In the lab, unstrained SnO (tP4, P4/nmm) shows a density of 6.45 g/cm³. In the lab, unstrained SnO (tetragonal PbO (B10) type, P4/nmm) shows a = 3.804, c = 4.826 Å. rev-vdW-DF2 predicts that α-tin(II) oxide (+1.5% biaxial strain in the (001) plane) has a lattice parameter a of 3.903 angstrom, a unit-cell parameter c of 4.783 angstrom, a crystal density of 6.139 g/cm^3, a nearest-neighbor distance averaged over all atoms of 2.260 angstrom, a shortest bond length from Sn to its first coordination sphere of 2.260 angstrom and a maximum first-shell Sn–neighbour separation r_max of 2.260 angstrom.